Calculated properties

Q: What does r2SCAN+rVV10 give for the band of the antisymmetric C-H stretch of CH3 bonded to N (the lower in wavenumber of 2 such; 5 modes per cell) at the reacting site after the step Hf-O-H* + Zr(NMe2)4 → Hf-O-Zr(NMe2)3* + HNMe2 (earlier: HfCl4 binds at O-H and loses Cl as HCl, then H2O replaces the grafted group's Cl with OH, releasing HCl (three times)) on α-cristobalite SiO2(101) with a single-silanol density of 4.9 nm⁻² (1.6 nm² cell) (remark: not checked against measurements; the product may have lower forms)?
A: The infrared intensity (per cell, field normal to the surface) is 63 km/mol.

Task: estimate the rev-vdW-DF2 result for the band of the O-H stretch of OH bonded to Hf (one mode per cell) at the reacting site before the step O-H* + InMe3 → O-InMe2* + CH4 on hydroxylated (-111) face of monoclinic-phase HfO2 with singly coordinated OH at 2.3 nm⁻² and bridging OH at 2.3 nm⁻² (1.3 nm² cell) (remark: not checked against measurements).
Answer: infrared intensity (per cell, field normal to the surface) 12 km/mol